Computed values

compound & space group & system & method & surface energy σ [J m⁻²] \\
\hline
rhombohedral dicalcium nitride & R$\bar{3}$m, rhombohedral & (11$\bar{2}$0) face, 7.1 Å slab & DFT-PBE & 0.96 \\